DFT results

- LiCoP3O9 [P1], element: Li: r²SCAN+U energy above the convex hull with all lithium removed 70 meV/atom
- LiMnGe2O6 [C2/c, monoclinic], element: Li: r²SCAN+U energy above the convex hull with all lithium removed 122 meV/atom
- LiFe(AsO4)F [P-1, triclinic], element: Li: r²SCAN+U energy above the convex hull with all lithium removed 145 meV/atom
- Li3Co2(PO4)(P2O7) [P1, triclinic], element: Li: r²SCAN+U energy above the convex hull with all lithium removed 117 meV/atom
- lithium cobalt phosphate [Pc, monoclinic], element: Li: r²SCAN+U energy above the convex hull with all lithium removed 59 meV/atom